## cleavage of the GaH$_{2}$–NiPr$_{2}$ bond in gas-phase GaH$_{2}$(NiPr$_{2}$)
PBE0-D3(BJ)//ωB97X-D3(BJ) results
remark: not checked against measurements
BDE(0 K): 3.23 eV

## amorphous TiO2 with 4.1 OH per nm², HfCl4 adsorbed on a full inhibitor layer of 3-hexyne (bound by hexyne + H* → C6H11*; 2.7 per nm²), less one molecule per cell,, 1.46 nm² cell
transition-state theory on r2SCAN+rVV10 results
remark: not checked against measurements; one patch of a glass that a learned potential made; with estimated vibrations
activation energy of non-dissociative desorption at 250 °C (Arrhenius): 2.26 eV
log10 of the pre-exponential for desorption of the adsorbed molecule without reaction, in s⁻¹, at 250 °C: 16.8
log10 of the rate coefficient for molecular desorption in s⁻¹ at 150 °C: -10.1
log10 of the rate coefficient for molecular desorption in s⁻¹ at 250 °C: -4.9
log10 of the rate coefficient for molecular desorption in s⁻¹ at 350 °C: -1.4

## the gas-phase reaction MoOF4 + Si(NH2)4 → Mo(OSi(NH2)3)(NH2)F4, second reactant: a molecular model of an amino group; surface modeled: silicon nitride
ωB97X-D3(BJ) results
net charge on the Mo atom in reactant 1 by Hirshfeld partitioning: 1.13 e
separation between the Si and N atoms of the second reactant's reacting bond: 1.72 Å
Mayer's bond order for the reacting silicon-nitrogen bond in the second-listed reactant: 1.18
net atomic charge of Si in the second reactant from Hirshfeld analysis: 0.46 e

## reaction Zn(Me-amd)* → Zn* + Me-amd* on Ru(0001), Me-amd: N,N'-dimethylacetamidinate
rev-vdW-DF2 results
length of the breaking Zn-N bond in the transition state: 2.39 Å
imaginary frequency of the transition state (magnitude, rigid slab): 30 cm^-1
net adsorbate charge at the transition state from Bader analysis: -0.14 e
zero-point energy contribution to the forward activation barrier: -0.01 eV

## amorphous phase of InGaZnO$_{4}$ (3 K/ps quench), Ga atom (bonded to 5 O at 1.86 to 2.08 Å), quenched, defect-free, sample ID 7
r2SCAN with semicore states results
remark: such values missed their lab check; a learned potential made the glass
gallium-71 quadrupolar coupling C_Q: 21.9 MHz

## GaCl3 adsorbed on bare Ge(100), with buckled dimers (p(2×2)), coverage 0.78 per nm², intact
HSE06-D3//r2SCAN+rVV10 results
remark: the same calculation in r2SCAN+rVV10 missed its lab check; counts from the monomer, though the vapour can be largely dimers
electronic adsorption energy ΔE$_{ads}$, exothermic negative: -2.34 eV

## cubic O$_{3}$Y$_{2}$, N-on-O substitution, charge 0, spin 1/2, about C1 symmetry, nucleus: Y with 5 O at 2.22 to 2.33 Å and 1 N at 2.42 Å, 2.42 Å from the atom with the most spin
HSE06 results
remark: the isotropic part lacks core polarization
⁸⁹Y Fermi contact coupling a$_{iso}$: -27.9 MHz
anisotropic ⁸⁹Y hyperfine parameter b (A∥ = a + 2b): -7.63 MHz

## interstitial Cu in amorphous Al$_{3}$O$_{3}$N, q = +1, midgap Fermi level, mean over the most stable site in each supercell
r²SCAN results
remark: not checked against measurements; a learned potential made the glass; the glass settled further in some cells
solution energy referenced to bulk Cu: 1.24 eV
solution energy referenced to the isolated Cu atom: -2.66 eV